Calculated properties

(100) InGa2Al3P6 surface (C2), 5.9 Å slab
functional: LDA
valence band maximum below the vacuum level: 5.74 eV

BSe (R3m), 2D form, thickness of 4 layers
functional: HSE06+D3
valence band maximum below the vacuum level: 5.79 eV

(010) BaAu4As2 surface (C2/m), 13.2 Å slab
functional: r2SCAN
valence band maximum below the vacuum level: 4.10 eV

Ca2NF (Fd-3m), (001) surface, 12.3 Å film
functional: N12
valence band maximum below the vacuum level: 2.63 eV

(010) SrS3 surface (Aea2), 4.0 Å slab
functional: PBEsol
valence band maximum below the vacuum level: 4.77 eV

ordered Hf0.25Zr0.75S2 (P2/m), 2D form, thickness of 2 layers
functional: rVV10
valence band maximum below the vacuum level: 6.56 eV

MgSnN2, (100)-oriented film, film thickness ca. 9 Å, Miller–Bravais indices {10-10} in the hexagonal parent, Ge substitution at the outermost Sn positions
functional: HSE06
valence band maximum below the vacuum level: 5.56 eV

(010) ZrCoSi surface (P21/m), 3.8 Å slab
functional: HSE06
valence band maximum below the vacuum level: 3.36 eV

ordered MoSe1.5Te0.5 (P2/m), 2D form, thickness of 2 layers
functional: LDA
valence band maximum below the vacuum level: 4.91 eV

(11-20) RhAl3S6 surface (R-3), 12.0 Å slab
functional: mBEEF
valence band maximum below the vacuum level: 6.84 eV

(010) Sc2Zr2O7 surface (C2/m), 13.3 Å slab
functional: r2SCAN
valence band maximum below the vacuum level: 6.98 eV

PdN2O6, neutral O vacancy (site 1 of 3) in a sheet, 36-atom cell
functional: HSE06
remark: doubtful
valence band maximum below the vacuum level: 8.40 eV

ScAgTe2 (P-421m), (001) surface, 4.6 Å film
functional: HISS+SOC
valence band maximum below the vacuum level: 6.27 eV

(100) In2AlN2As surface (Imm2), 3.7 Å slab
functional: r2SCAN
valence band maximum below the vacuum level: 5.56 eV

Sn2PtS5Se (Cm), 2D form, number of layers: 1
functional: r²SCAN+D3(BJ)
remark: doubtful
valence band maximum below the vacuum level: 6.49 eV

InAlS2 (C2), (100) surface, 5.0 Å film
functional: HSE06
valence band maximum below the vacuum level: 6.06 eV

(001) Rb2CdF4 surface (I4/mmm), 6.9 Å slab
functional: PBEsol
valence band maximum below the vacuum level: 5.61 eV

ScTlGeCl6, (11-20)-oriented film, roughly 10 angstroms thick, using the ordered phase's crystallographic axes
functional: vdW-DF3-opt2
valence band maximum below the vacuum level: 6.81 eV

(10-10) ordered Cd0.5Hg0.5S surface (R-3m), 7.1 Å slab
functional: PBEsol+D3(BJ)
valence band maximum below the vacuum level: 5.06 eV

(110) pyrite-type SiN2 surface, 4.7 Å slab
functional: HSE06
valence band maximum below the vacuum level: 5.76 eV

(001) CuSnBiSe3 surface (P21/m), 8.8 Å slab
functional: r2SCAN
valence band maximum below the vacuum level: 4.66 eV

(11-20) hexagonal GaP surface, 3.8 Å slab
functional: r2SCAN
valence band maximum below the vacuum level: 6.00 eV
observed: GaP (F-43m): ionisation energy = 5.83 eV (photothreshold)

(100) ordered AgCl0.5Br0.5 surface (Fmm2), 11.2 Å slab
functional: r2SCAN
valence band maximum below the vacuum level: 6.41 eV

In3Ga3STe5 (Cm), sheet, 1 layer
functional: rVV10
remark: doubtful
valence band maximum below the vacuum level: 5.30 eV

Li2TeI6, substitutional Sb impurity at the Te site (SbTe) in a sheet, 1 out of 7
functional: PBEsol
valence band maximum below the vacuum level: 6.08 eV

(110) NaRaIrH6 surface (F-43m), 8.4 Å slab
functional: PBEsol
remark: doubtful: the cells may differ in a second way, such as a distortion that only some of them made, so their differences needn't come from the stated change
valence band maximum below the vacuum level: 4.62 eV

(010) Fr4RbBr5 surface (Immm), 7.3 Å slab
functional: PBEsol
valence band maximum below the vacuum level: 5.61 eV

(100) Ag2SiSe3 surface (Cmc21), 6.0 Å slab
functional: PBEsol
valence band maximum below the vacuum level: 5.40 eV

(0001) LaYO3 surface (R-3), 10.2 Å slab
functional: SG4
valence band maximum below the vacuum level: 2.74 eV

GaAl2P3 (C2221), (110) surface, 5.2 Å film
functional: LDA
valence band maximum below the vacuum level: 5.91 eV

PbO2, (010)-oriented film, film thickness ~15 Å
functional: BEEF-vdW
valence band maximum below the vacuum level: 7.62 eV

PdCuBr6 (C2/m), sheet, 2 layers
functional: HSE06+D3(BJ)
valence band maximum below the vacuum level: 7.17 eV